Simulation summary

DFT (r2SCAN) run on tetragonal Pt2LuSi2 (No. 129), Lu_{i}^{0}, 30-atom cell finished: D(E) averaged from about 0.4 eV below to about 0.4 eV above EF = 0.322 states/eV per atom
DFT (r2SCAN) run on rhombohedral InCsBr3 (No. 148), In_{i}^{0}, 30-atom cell, from the pure elements finished: formation energy = 1.2 eV
DFT (PBEsol) run on VAu3 (Pm-3m) finished: atomic volume = 17 Å³/atom
hybrid DFT (HSE06) run on triclinic Al2MgBa2As4 (No. 2), Na_{Mg}, 1 in 4 finished: computed largest eigenvalue gap in the neighborhood of the Fermi level = 0.595 eV, computed gap between the highest occupied and lowest unoccupied levels = 0.000 eV